Simulation summary

Within r2SCAN+rVV10, the reaction SiH3* + H* → SiH2* + H2(g) (elimination from an adsorbed fragment; the group's H leaves with the other site's H) at the two atoms of one dimer (Si-SiH3 and Si-H) on otherwise H-passivated Si(001)-2×1 surface (surface supercell of 2.36 nm²) is found to have an E_ZPE(TS) − E_ZPE(initial state) of -0.15 eV.